First-principles data

Task: estimate the rev-vdW-DF2 result for CH3C(O)CC(CH3)O adsorbed on Ir(111).
Answer: shortest O-Ir distance (adsorbate O, surface Ir) 2.07 angstrom, shortest C-Ir distance (adsorbate C, surface Ir) 2.17 angstrom, largest C-C bond length inside the adsorbate 1.50 angstrom and internal C-O bond length of the adsorbate 1.27 angstrom